Simulation summary

Sr-Co-Zn compound SrCo2Zn9 (I41/amd, no. 141) by r²SCAN => volume per atom 15 Å3/atom
lithium strontium nickel fluoride (LiSrNiF6) (P-31c, no. 163) by r²SCAN+U => Neel temperature 1.3 K, MFA critical temperature Tc 1.5 K, θCW -0.50 K, width of the magnon spectrum 0.29 meV, maximum magnon velocity 0.13 km/s
plutonium mercury indium antimonide (PuHgInSb) (Pmmm, no. 47) by r²SCAN+rVV10 => bulk resistivity times mean free path along the axis where the product is largest 44.4 ×10⁻¹⁶ Ω m²
InRhF6 (R-3) by r²SCAN => stiffness matrix element C15 -2.5 GPa
Ca2 S4 Si1 (Ama2, no. 40) by HSE06 => calculated direct band gap 4.28 eV, calculated E_gap with SO coupling 4.19 eV
potassium barium thorium telluride (K2BaThTe4) (P2/m, no. 10) by r²SCAN + SOC => spin splitting ΔEVB 0.00 meV, coefficient α of the SOC-induced valence-band spin splitting 0.00 eV Å, conduction-band spin splitting Δc 0.00 meV, coefficient α of the linear-in-k spin splitting in the conduction band 0.00 eV Å
At2 Hf1 O7 (Cmcm, no. 63) by r²SCAN shifted to the HSE06 gap => a-axis refractive index at 589 nm 2.08, refractive index along the b axis at 589 nm 2.48, refractive index at 589 nm for light polarized along c 2.28
francium potassium lutetium chloride (Fr2KLuCl6) (Fm-3m, no. 225) by r²SCAN+rVV10 => formation energy per atom -2.5 eV per atom
YSc2Au (Immm) by r²SCAN => L* 78, CIELAB a* (+ red, − green) -4, CIE b* 6, CIE 1976 a,b chroma 7
Br1 Se2 Tl5 (I4/mcm, no. 140) by r²SCAN+rVV10 => mean Tl Bader volume 29.0 Å^3, mean Se Bader volume 30.8 Å^3, mean Br Bader volume 33.5 Å^3
V3SiN (Cmcm) by r²SCAN => optical reflectivity R at 450 nm 52 %, optical reflectivity R at 550 nm 59 %, optical reflectivity R at 633 nm 64 %, optical reflectivity R at 650 nm 64 %
Zr-Rh-Zn compound Zr4RhZn3 (P4/mmm, no. 123) by r²SCAN => L* 80, CIELAB a* (+ red, − green) -1, CIE b* 6, CIE 1976 a,b chroma 6
Cu2 Fe1 S4 Si1 (I-42m, no. 121) by r²SCAN => bulk modulus 87 GPa
lanthanum chromium boride (LaCr2B6) (Immm, no. 71) by r²SCAN => shortest B–B distance 1.78 Å, dNN(Cr–B) 2.17 Å, dNN(La–B) 2.89 Å
thallium copper cadmium fluoride (Tl2CuCdF6) (I4/mmm, no. 139) by r²SCAN => formation energy per atom -2.1 eV per atom
hexagonal LiI by r²SCAN+rVV10 shifted to the HSE06 gap => threshold energy for direct absorption of 1 per micrometer 5.50 eV, calculated E_onset − Eg 0.02 eV, threshold energy for direct absorption of 10 per micrometer 6.21 eV, 589 nm absorption coefficient due to k-conserving transitions 0.00 per μm, ideal solar cell efficiency for a 0.5 μm thick absorber with direct absorption only 0.0 %